At the r²SCAN level, intermetallic TiCu<sub>8</sub>Zn<sub>2</sub> [C2/m] shows an interband ε<sub>2</sub> at 3 eV of 12 and an interband ε<sub>2</sub> at 5 eV of 7.2. According to r²SCAN, intermetallic PdPt<sub>2</sub>Cu [R-3m] has an interband ε<sub>2</sub> at 0.5 eV of 123, an interband ε<sub>2</sub> at 0.75 eV of 73, an interband ε<sub>2</sub> at 1 eV of 39, an interband ε<sub>2</sub> at 1.25 eV of 28, an interband ε<sub>2</sub> at 1.5 eV of 23 and an interband ε<sub>2</sub> at 2 eV of 18. According to r²SCAN, intermetallic YNiIn<sub>2</sub> [Cmcm] has an interband ε<sub>2</sub> at 3 eV of 15 and an interband ε<sub>2</sub> at 5 eV of 8.3. At the r²SCAN level, LaAgZnAl2 [I-4m2] shows an interband ε<sub>2</sub> at 3 eV of 10 and an interband ε<sub>2</sub> at 5 eV of 8.2. According to r²SCAN, Rb<sub>3</sub>Cu<sub>8</sub>S<sub>6</sub> (rubidium copper sulfide) [C2/m] has an interband ε<sub>2</sub> at 0.5 eV of 4.7, an interband ε<sub>2</sub> at 0.75 eV of 1.7, an interband ε<sub>2</sub> at 1 eV of 1.4, an interband ε<sub>2</sub> at 1.25 eV of 0.49, an interband ε<sub>2</sub> at 1.5 eV of 1.1 and an interband ε<sub>2</sub> at 2 eV of 1.6. At the r²SCAN level, CuRhIrS<sub>4</sub> (copper rhodium iridium sulfide) [Imma] shows an interband ε<sub>2</sub> at 0.5 eV of 27, an interband ε<sub>2</sub> at 0.75 eV of 13, an interband ε<sub>2</sub> at 1 eV of 3.6, an interband ε<sub>2</sub> at 1.25 eV of 3.6, an interband ε<sub>2</sub> at 1.5 eV of 5.6 and an interband ε<sub>2</sub> at 2 eV of 7.0. At the r²SCAN level, intermetallic Pt<sub>2</sub>In<sub>3</sub> [P-3m1] shows an interband ε<sub>2</sub> at 0.5 eV of 23, an interband ε<sub>2</sub> at 0.75 eV of 17, an interband ε<sub>2</sub> at 1 eV of 12, an interband ε<sub>2</sub> at 1.25 eV of 14, an interband ε<sub>2</sub> at 1.5 eV of 17 and an interband ε<sub>2</sub> at 2 eV of 27. At the r²SCAN level, intermetallic RhGa<sub>2</sub>Al<sub>6</sub> [P-62m] shows an interband ε<sub>2</sub> at 3 eV of 26 and an interband ε<sub>2</sub> at 5 eV of 5.1. At the r²SCAN level, intermetallic Zn<sub>7</sub>Al<sub>6</sub> [R-3m] shows an interband ε<sub>2</sub> at 0.5 eV of 265, an interband ε<sub>2</sub> at 0.75 eV of 158, an interband ε<sub>2</sub> at 1 eV of 105, an interband ε<sub>2</sub> at 1.25 eV of 78, an interband ε<sub>2</sub> at 1.5 eV of 52 and an interband ε<sub>2</sub> at 2 eV of 19. According to r²SCAN, intermetallic NiRu<sub>5</sub>Ga<sub>6</sub> [Immm] has an interband ε<sub>2</sub> at 0.5 eV of 66, an interband ε<sub>2</sub> at 0.75 eV of 27, an interband ε<sub>2</sub> at 1 eV of 15, an interband ε<sub>2</sub> at 1.25 eV of 9.5, an interband ε<sub>2</sub> at 1.5 eV of 9.4 and an interband ε<sub>2</sub> at 2 eV of 13. According to r²SCAN, intermetallic NiCuZnGa [F-43m] has an interband ε<sub>2</sub> at 0.5 eV of 8.8, an interband ε<sub>2</sub> at 0.75 eV of 3.4, an interband ε<sub>2</sub> at 1 eV of 2.5, an interband ε<sub>2</sub> at 1.25 eV of 1.7, an interband ε<sub>2</sub> at 1.5 eV of 2.5 and an interband ε<sub>2</sub> at 2 eV of 5.4. According to r²SCAN, Sr<sub>2</sub>Ir<sub>3</sub>AgSb<sub>4</sub> (strontium iridium silver antimonide) [P-4m2] has an interband ε<sub>2</sub> at 0.5 eV of 62, an interband ε<sub>2</sub> at 0.75 eV of 44, an interband ε<sub>2</sub> at 1 eV of 27, an interband ε<sub>2</sub> at 1.25 eV of 20, an interband ε<sub>2</sub> at 1.5 eV of 16 and an interband ε<sub>2</sub> at 2 eV of 8.1. According to r²SCAN, intermetallic Cu<sub>3</sub>Au<sub>3</sub>Zn [P6<sub>3</sub>/m] has an interband ε<sub>2</sub> at 3 eV of 6.5 and an interband ε<sub>2</sub> at 5 eV of 4.9. According to r²SCAN, NdAuSb (neodymium gold antimonide) [P6<sub>3</sub>/mmc] has an interband ε<sub>2</sub> at 0.5 eV of 15, an interband ε<sub>2</sub> at 0.75 eV of 15, an interband ε<sub>2</sub> at 1 eV of 32, an interband ε<sub>2</sub> at 1.25 eV of 25, an interband ε<sub>2</sub> at 1.5 eV of 24 and an interband ε<sub>2</sub> at 2 eV of 22. At the r²SCAN level, intermetallic Rh<sub>4</sub>IrGa<sub>5</sub> [P4/mmm] shows an interband ε<sub>2</sub> at 0.5 eV of 17, an interband ε<sub>2</sub> at 0.75 eV of 18, an interband ε<sub>2</sub> at 1 eV of 22, an interband ε<sub>2</sub> at 1.25 eV of 21, an interband ε<sub>2</sub> at 1.5 eV of 17 and an interband ε<sub>2</sub> at 2 eV of 15. According to r²SCAN, Mg<sub>8</sub>Ga<sub>3</sub>Ge<sub>2</sub> (magnesium gallium germanide) [Cmmm] has an interband ε<sub>2</sub> at 0.5 eV of 43, an interband ε<sub>2</sub> at 0.75 eV of 21, an interband ε<sub>2</sub> at 1 eV of 28, an interband ε<sub>2</sub> at 1.25 eV of 27, an interband ε<sub>2</sub> at 1.5 eV of 26 and an interband ε<sub>2</sub> at 2 eV of 29.